CuSe2 (space group P63/mmc) by r²SCAN → mean atoms-in-molecules (AIM) charge on Cu 0.53 e, mean atoms-in-molecules (AIM) charge on Se -0.26 e
La2Ni3AlSn4 (space group P-4m2) by r²SCAN → mean atoms-in-molecules (AIM) charge on La 1.49 e, mean atoms-in-molecules (AIM) charge on Ni -0.62 e, mean atoms-in-molecules (AIM) charge on Al 1.20 e, mean atoms-in-molecules (AIM) charge on Sn -0.58 e
Mg2EuSi2 (space group I4/mmm, tetragonal) by r²SCAN → mean atoms-in-molecules (AIM) charge on Eu 1.28 e, mean atoms-in-molecules (AIM) charge on Mg 1.51 e, mean atoms-in-molecules (AIM) charge on Si -2.15 e
CeTlKBr6 (space group P42nm, tetragonal) by r2SCAN+rVV10 → mean atoms-in-molecules (AIM) charge on K 0.85 e, mean atoms-in-molecules (AIM) charge on Tl 0.73 e, mean atoms-in-molecules (AIM) charge on Ce 2.06 e, mean atoms-in-molecules (AIM) charge on Br -0.61 e
TlCsSiS3 (space group P-1, triclinic) by r2SCAN+rVV10 → mean atoms-in-molecules (AIM) charge on Cs 0.83 e, mean atoms-in-molecules (AIM) charge on Tl 0.60 e, mean atoms-in-molecules (AIM) charge on Si 2.68 e, mean atoms-in-molecules (AIM) charge on S -1.37 e
TaPd2Pt4 (space group C2/m) by r²SCAN → mean atoms-in-molecules (AIM) charge on Ta 1.79 e, mean atoms-in-molecules (AIM) charge on Pd -0.22 e, mean atoms-in-molecules (AIM) charge on Pt -0.34 e
Ti4InN2S (space group P-6m2, hexagonal) by r²SCAN → mean atoms-in-molecules (AIM) charge on In -0.87 e, mean atoms-in-molecules (AIM) charge on Ti 1.52 e, mean atoms-in-molecules (AIM) charge on N -1.93 e, mean atoms-in-molecules (AIM) charge on S -1.34 e
Zn2Ba2CsF9 (space group R3m, rhombohedral) by r²SCAN → mean atoms-in-molecules (AIM) charge on Cs 0.91 e, mean atoms-in-molecules (AIM) charge on Ba 1.74 e, mean atoms-in-molecules (AIM) charge on Zn 1.49 e, mean atoms-in-molecules (AIM) charge on F -0.82 e
ZrTiSbAs (space group P63mc) by r²SCAN → mean atoms-in-molecules (AIM) charge on Zr 1.54 e, mean atoms-in-molecules (AIM) charge on Ti 1.38 e, mean atoms-in-molecules (AIM) charge on Sb -1.22 e, mean atoms-in-molecules (AIM) charge on As -1.70 e
Mg2HfTiRh4 (space group P4/mmm) by r²SCAN → mean atoms-in-molecules (AIM) charge on Mg 1.58 e, mean atoms-in-molecules (AIM) charge on Hf 1.64 e, mean atoms-in-molecules (AIM) charge on Ti 1.51 e, mean atoms-in-molecules (AIM) charge on Rh -1.58 e
Fe4ZrSb (space group F-43m, cubic) by r²SCAN → mean atoms-in-molecules (AIM) charge on Zr 1.42 e, mean atoms-in-molecules (AIM) charge on Fe -0.23 e, mean atoms-in-molecules (AIM) charge on Sb -0.51 e
GaTlRb2Br4 (space group P2/m, monoclinic) by r2SCAN+rVV10 → mean atoms-in-molecules (AIM) charge on Rb 0.83 e, mean atoms-in-molecules (AIM) charge on Tl 0.67 e, mean atoms-in-molecules (AIM) charge on Ga 0.68 e, mean atoms-in-molecules (AIM) charge on Br -0.75 e
HfSiAs (space group P4/nmm, tetragonal) by r²SCAN → mean atoms-in-molecules (AIM) charge on Hf 1.65 e, mean atoms-in-molecules (AIM) charge on Si -0.60 e, mean atoms-in-molecules (AIM) charge on As -1.06 e
AuSbOSe (space group P21, monoclinic) by r²SCAN → mean atoms-in-molecules (AIM) charge on Au 0.00 e, mean atoms-in-molecules (AIM) charge on Sb 1.67 e, mean atoms-in-molecules (AIM) charge on O -1.28 e, mean atoms-in-molecules (AIM) charge on Se -0.39 e
Ga5Sc3 (space group Pnma, orthorhombic) by r²SCAN → mean atoms-in-molecules (AIM) charge on Sc 1.46 e, mean atoms-in-molecules (AIM) charge on Ga -0.88 e
Ba3YIrO6 (space group R-3c) by r²SCAN → mean atoms-in-molecules (AIM) charge on Ba 1.53 e, mean atoms-in-molecules (AIM) charge on Y 2.10 e, mean atoms-in-molecules (AIM) charge on Ir 1.24 e, mean atoms-in-molecules (AIM) charge on O -1.32 e
GeIrSe (space group P21) by r²SCAN → mean atoms-in-molecules (AIM) charge on Ge 0.62 e, mean atoms-in-molecules (AIM) charge on Ir -0.33 e, mean atoms-in-molecules (AIM) charge on Se -0.28 e
CaPtGe (space group Pnma) by r²SCAN → mean atoms-in-molecules (AIM) charge on Ca 1.40 e, mean atoms-in-molecules (AIM) charge on Pt -1.36 e, mean atoms-in-molecules (AIM) charge on Ge -0.04 e
Ga2NiLa3 (space group Pnma, orthorhombic) by r²SCAN → mean atoms-in-molecules (AIM) charge on La 1.19 e, mean atoms-in-molecules (AIM) charge on Ni -0.95 e, mean atoms-in-molecules (AIM) charge on Ga -1.31 e
NiKBr3 (space group Pnma, orthorhombic) by r2SCAN+U+rVV10 → mean atoms-in-molecules (AIM) charge on K 0.84 e, mean atoms-in-molecules (AIM) charge on Ni 1.03 e, mean atoms-in-molecules (AIM) charge on Br -0.62 e
C2H3CuO2 (space group P21/m, monoclinic) by r2SCAN+rVV10 → mean atoms-in-molecules (AIM) charge on Cu 0.68 e, mean atoms-in-molecules (AIM) charge on H 0.06 e, mean atoms-in-molecules (AIM) charge on C 0.82 e, mean atoms-in-molecules (AIM) charge on O -1.24 e
MoWV (space group Amm2, orthorhombic) by r²SCAN → mean atoms-in-molecules (AIM) charge on V 0.73 e, mean atoms-in-molecules (AIM) charge on W -0.49 e, mean atoms-in-molecules (AIM) charge on Mo -0.24 e
BiZnTi4 (space group Cmmm, orthorhombic) by r²SCAN → mean atoms-in-molecules (AIM) charge on Ti 0.55 e, mean atoms-in-molecules (AIM) charge on Zn -0.92 e, mean atoms-in-molecules (AIM) charge on Bi -1.29 e
Ba3Pd6In5 (space group Immm) by r²SCAN → mean atoms-in-molecules (AIM) charge on Ba 1.21 e, mean atoms-in-molecules (AIM) charge on Pd -0.69 e, mean atoms-in-molecules (AIM) charge on In 0.11 e